Simulation summary

| Formula | Space group | Theory | Result |
|---|---|---|---|
| InNi$_{4}$Sc | No. 65 | PBEsol | lowest optical phonon at the zone centre (negative if imaginary) 20.99 cm⁻¹ |
| Mg$_{2}$Pd$_{3}$Zn | No. 123 | HSE06 | density of states within about 0.2 eV of the Fermi level 0.247 states/eV per atom |